C10H11NO2S in P-1 | r²SCAN+rVV10 | electron effective mass for density of states calculations 2.3 mₑ | NC (300 K) 9e+19 cm^-3 | spacing of the two lowest CBs 0.07 eV | effective mass of holes 5.2 mₑ | hole DOS effective mass 6.0 mₑ | effective valence band density of states (300 K) 3.7e+20 cm^-3
silver chromium bromide (Ag5CrBr8) in Cmmm | r²SCAN+U+rVV10 | electron effective mass for density of states calculations 5.0 mₑ | NC (300 K) 2.8e+20 cm^-3 | energy offset of the next same-spin conduction band 0.00 eV | energy of the opposite-spin conduction band minimum above the CBM 0.95 eV | effective mass of holes 0.78 mₑ | hole DOS effective mass 1.0 mₑ
KLiMn(CO3)(PO4) in P21 | r²SCAN+U | electron effective mass for density of states calculations 6.9 mₑ | NC (300 K) 4.5e+20 cm^-3 | energy offset of the next same-spin conduction band 0.00 eV | effective mass of holes 12 mₑ | hole DOS effective mass 13 mₑ | effective valence band density of states (300 K) 1.2e+21 cm^-3
titanium tantalum molybdenum oxide (TiTaMoO6) in P-31c | r²SCAN+U | electron effective mass for density of states calculations 7.5 mₑ | NC (300 K) 5.2e+20 cm^-3 | energy offset of the next same-spin conduction band 0.00 eV | effective mass of holes 17 mₑ | hole DOS effective mass 24 mₑ | effective valence band density of states (300 K) 2.9e+21 cm^-3
C12H24Br2N6S3Zn in R3 | r²SCAN+rVV10 | electron effective mass for density of states calculations 6.0 mₑ | NC (300 K) 3.7e+20 cm^-3 | spacing of the two lowest CBs 0.01 eV | effective mass of holes 23 mₑ | hole DOS effective mass 16 mₑ | effective valence band density of states (300 K) 1.6e+21 cm^-3
potassium cadmium gold sulfide (K2CdAu4S4) in Ibam | r2SCAN meta-GGA | electron effective mass for density of states calculations 0.56 mₑ | NC (300 K) 1e+19 cm^-3 | spacing of the two lowest CBs 0.30 eV | effective mass of holes 1.5 mₑ | hole DOS effective mass 3.4 mₑ | effective valence band density of states (300 K) 1.6e+20 cm^-3
C9H3BrOS2 in P-1 | r²SCAN+rVV10 | electron effective mass for density of states calculations 8.0 mₑ | NC (300 K) 5.7e+20 cm^-3 | spacing of the two lowest CBs 0.01 eV | effective mass of holes 23 mₑ | hole DOS effective mass 11 mₑ | effective valence band density of states (300 K) 9.4e+20 cm^-3
K2Pu3O8(SeO3)2 in P-1 | r2SCAN meta-GGA | electron effective mass for density of states calculations 13 mₑ | NC (300 K) 1.1e+21 cm^-3 | energy offset of the next same-spin conduction band 0.25 eV | energy of the opposite-spin conduction band minimum above the CBM 0.45 eV | effective mass of holes 7.5 mₑ | hole DOS effective mass 5.9 mₑ
Ba3TeS2 in P-3m1 | r²SCAN+rVV10 | electron effective mass for density of states calculations 1.1 mₑ | NC (300 K) 2.7e+19 cm^-3 | spacing of the two lowest CBs 1.35 eV | effective mass of holes 1.3 mₑ | hole DOS effective mass 2.1 mₑ | effective valence band density of states (300 K) 7.7e+19 cm^-3
manganese iron titanium oxide (MnFeTi2O6) in P1 | r²SCAN+U | electron effective mass for density of states calculations 8.8 mₑ | NC (300 K) 6.5e+20 cm^-3 | energy offset of the next same-spin conduction band 0.01 eV | effective mass of holes 40 mₑ | hole DOS effective mass 24 mₑ | effective valence band density of states (300 K) 2.9e+21 cm^-3
rubidium potassium bromide (RbKBr2) in R-3m | r²SCAN+rVV10 | electron effective mass for density of states calculations 0.38 mₑ | NC (300 K) 5.9e+18 cm^-3 | spacing of the two lowest CBs 2.07 eV | effective mass of holes 3.1 mₑ | hole DOS effective mass 5.6 mₑ | effective valence band density of states (300 K) 3.3e+20 cm^-3
cesium holmium thulium telluride (Cs3Ho2TmTe6) in C2/m | r²SCAN+rVV10 | electron effective mass for density of states calculations 1.2 mₑ | NC (300 K) 3.1e+19 cm^-3 | spacing of the two lowest CBs 0.30 eV | effective mass of holes 0.52 mₑ | hole DOS effective mass 1.1 mₑ | effective valence band density of states (300 K) 2.8e+19 cm^-3
gallium vanadium oxide (GaV2O6) in Cm | r²SCAN+U | electron effective mass for density of states calculations 4.3 mₑ | NC (300 K) 2.3e+20 cm^-3 | energy offset of the next same-spin conduction band 0.54 eV | energy of the opposite-spin conduction band minimum above the CBM 0.10 eV | effective mass of holes 8.4 mₑ | hole DOS effective mass 8.8 mₑ
magnesium chromium oxide (MgCr2O6) in C2/m | r²SCAN+U | electron effective mass for density of states calculations 14 mₑ | NC (300 K) 1.3e+21 cm^-3 | energy offset of the next same-spin conduction band 0.01 eV | effective mass of holes 3.8 mₑ | hole DOS effective mass 4.8 mₑ | effective valence band density of states (300 K) 2.6e+20 cm^-3
CuCrS2 in R3m | r2SCAN meta-GGA | electron effective mass for density of states calculations 8.8 mₑ | NC (300 K) 6.5e+20 cm^-3 | energy offset of the next same-spin conduction band 0.50 eV | effective mass of holes 1.3 mₑ | hole DOS effective mass 1.8 mₑ | effective valence band density of states (300 K) 6e+19 cm^-3
SbNH3F6 in C2/c | r²SCAN+rVV10 | electron effective mass for density of states calculations 0.98 mₑ | NC (300 K) 2.4e+19 cm^-3 | spacing of the two lowest CBs 0.40 eV | effective mass of holes 25 mₑ | hole DOS effective mass 20 mₑ | effective valence band density of states (300 K) 2.2e+21 cm^-3
Na3Al2(PO4)2F3 in Cmc21 | r2SCAN meta-GGA | electron effective mass for density of states calculations 0.54 mₑ | NC (300 K) 9.9e+18 cm^-3 | spacing of the two lowest CBs 1.68 eV | effective mass of holes 2.7 mₑ | hole DOS effective mass 4.9 mₑ | effective valence band density of states (300 K) 2.7e+20 cm^-3
Ca2(PO4)Cl in Pbcm | r2SCAN meta-GGA | electron effective mass for density of states calculations 0.56 mₑ | NC (300 K) 1.1e+19 cm^-3 | spacing of the two lowest CBs 0.52 eV | effective mass of holes 2.2 mₑ | hole DOS effective mass 3.9 mₑ | effective valence band density of states (300 K) 1.9e+20 cm^-3
Li6OF4 in Cmcm | r2SCAN meta-GGA | electron effective mass for density of states calculations 1.1 mₑ | NC (300 K) 2.8e+19 cm^-3 | spacing of the two lowest CBs 0.01 eV | effective mass of holes 1.7 mₑ | hole DOS effective mass 11 mₑ | effective valence band density of states (300 K) 8.6e+20 cm^-3
Li6TeO6 in R-3 | r2SCAN meta-GGA | electron effective mass for density of states calculations 0.60 mₑ | NC (300 K) 1.2e+19 cm^-3 | spacing of the two lowest CBs 2.74 eV | effective mass of holes 5.4 mₑ | hole DOS effective mass 19 mₑ | effective valence band density of states (300 K) 2.1e+21 cm^-3
cesium uranium telluride (CsUTe2) in P63/mmc | r²SCAN+rVV10 | electron effective mass for density of states calculations 1.3 mₑ | NC (300 K) 3.8e+19 cm^-3 | energy offset of the next same-spin conduction band 0.15 eV | effective mass of holes 2.2 mₑ | hole DOS effective mass 5.3 mₑ | effective valence band density of states (300 K) 3.1e+20 cm^-3
strontium nickel vanadium oxide (Sr2NiV11O22) in Pm | r²SCAN+U | electron effective mass for density of states calculations 6.1 mₑ | NC (300 K) 3.8e+20 cm^-3 | energy offset of the next same-spin conduction band 0.01 eV | energy of the opposite-spin conduction band minimum above the CBM 0.65 eV | effective mass of holes 5.4 mₑ | hole DOS effective mass 6.0 mₑ
K2SrNi(NO2)6 in Fm-3 | r²SCAN+U | electron effective mass for density of states calculations 7.8 mₑ | NC (300 K) 5.4e+20 cm^-3 | energy offset of the next same-spin conduction band 0.00 eV | energy of the opposite-spin conduction band minimum above the CBM 0.09 eV | effective mass of holes 12 mₑ | hole DOS effective mass 10 mₑ
titanium tungsten oxide (Ti3W2O12) in Pbcn | r2SCAN meta-GGA | electron effective mass for density of states calculations 2.4 mₑ | NC (300 K) 9.1e+19 cm^-3 | spacing of the two lowest CBs 0.00 eV | effective mass of holes 4.1 mₑ | hole DOS effective mass 5.1 mₑ | effective valence band density of states (300 K) 2.9e+20 cm^-3